DFT results

Compound, Space group, Case, Functional, Theoretical bandgap [eV]
MoNbN2, "P3m1, trigonal", +0.75% shear strain between [1-100] and [0001], r2SCAN meta-GGA, 0.00